With r2SCAN+rVV10 with HSE06 band edges, we obtain for CdS(110) (F-43m) deposited on PbBi2S4(001) (Pnma) a valence band offset ΔEv (positive if lower in the substrate) of -0.138 eV and a conduction band offset ΔEc (positive if lower in the substrate) of 0.691 eV.

With r2SCAN+rVV10 with HSE06 band edges, we obtain for Mg2Sn(110) (Fm-3m) deposited on Si(110) (Fd-3m) a valence band offset ΔEv (positive if lower in the substrate) of 0.513 eV and a conduction band offset ΔEc (positive if lower in the substrate) of -0.562 eV.

Calculations on I4/mmm CaO2(001) on P42/nmc ZrO2(001) with r2SCAN+rVV10 with HSE06 band edges yield a valence band offset ΔEv (positive if lower in the substrate) of 1.28 eV and a conduction band offset ΔEc (positive if lower in the substrate) of 0.698 eV.

With r2SCAN+rVV10 with HSE06 band edges, we obtain for Zn3P2(001) (P42/nmc) deposited on MgGeP2(001) (I-42d) a valence band offset ΔEv (positive if lower in the substrate) of 0.205 eV and a conduction band offset ΔEc (positive if lower in the substrate) of -0.709 eV.

Calculations on AgAlO2(11-20) (P63/mmc) deposited on BiNbO4(100) (Pnna) with r2SCAN+rVV10 with HSE06 band edges yield a valence band offset ΔEv (positive if lower in the substrate) of 1.11 eV and a conduction band offset ΔEc (positive if lower in the substrate) of -0.155 eV.

Calculations on MoS2(0001) (P63/mmc) deposited on SrMoO4(101) (I41/a) with r2SCAN+rVV10 with HSE06 band edges yield a valence band offset ΔEv (positive if lower in the substrate) of 1.09 eV and a conduction band offset ΔEc (positive if lower in the substrate) of -2.64 eV.

With r2SCAN+rVV10 with HSE06 band edges, we obtain for Ia-3 La2O3(110) on Fd-3m Si(110) a valence band offset ΔEv (positive if lower in the substrate) of -3.20 eV and a conduction band offset ΔEc (positive if lower in the substrate) of 0.597 eV. In experiments on the interface of Si with La2O3, the valence band offset is 3 eV (in size, film, XPS) and the conduction band offset is 2.3 eV (La2O3's edge is the higher, film, XPS).

Calculations on Te(10-10) (P3121) deposited on PbTi3O7(100) (P21/m) with r2SCAN+rVV10 with HSE06 band edges yield a valence band offset ΔEv (positive if lower in the substrate) of 1.10 eV and a conduction band offset ΔEc (positive if lower in the substrate) of -1.77 eV.

Calculations on Zr3GeO8(001) (I-42m) deposited on HfGeO4(001) (I41/a) with r2SCAN+rVV10 with HSE06 band edges yield a valence band offset ΔEv (positive if lower in the substrate) of 0.315 eV and a conduction band offset ΔEc (positive if lower in the substrate) of -0.212 eV.

Calculations on CuAlSe2(101) (I-42d) deposited on Ho2O2Se(0001) (P-3m1) with r2SCAN+rVV10 with HSE06 band edges (remark: 4f levels left out) yield a valence band offset ΔEv (positive if lower in the substrate) of 0.155 eV and a conduction band offset ΔEc (positive if lower in the substrate) of -0.498 eV.

Calculations on P-4m2 Ga2AsP(100) [zincblende (110)] on Fm-3m PbSe(100), fit 3 with r2SCAN+rVV10 with HSE06 band edges yield a valence band offset ΔEv (positive if lower in the substrate) of -0.245 eV and a conduction band offset ΔEc (positive if lower in the substrate) of 1.20 eV.

With r2SCAN+rVV10 with HSE06 band edges, we obtain for GeSe(100) (Pnma) deposited on Si(111) (Fd-3m) a valence band offset ΔEv (positive if lower in the substrate) of 0.0202 eV and a conduction band offset ΔEc (positive if lower in the substrate) of 0.236 eV.

With r2SCAN+rVV10 with HSE06 band edges, we obtain for ZnS(110) (F-43m) deposited on InAs(110) (F-43m) a valence band offset ΔEv (positive if lower in the substrate) of -1.43 eV and a conduction band offset ΔEc (positive if lower in the substrate) of 1.69 eV.

Calculations on BaZrO3(100) (Pm-3m) deposited on Ga2O3(100) (C2/m) with r2SCAN+rVV10 with HSE06 band edges yield a valence band offset ΔEv (positive if lower in the substrate) of 0.241 eV and a conduction band offset ΔEc (positive if lower in the substrate) of 0.752 eV.

Calculations on Cc Cu2SiS3(010) on Fm-3m NaBr(110), fit 2 with r2SCAN+rVV10 with HSE06 band edges yield a valence band offset ΔEv (positive if lower in the substrate) of 1.93 eV and a conduction band offset ΔEc (positive if lower in the substrate) of -0.900 eV.

Calculations on TiP2S6(100) (Fdd2) deposited on Ta3N5(110) (Cmcm) with r2SCAN+rVV10 with HSE06 band edges yield a valence band offset ΔEv (positive if lower in the substrate) of -1.12 eV and a conduction band offset ΔEc (positive if lower in the substrate) of -1.03 eV.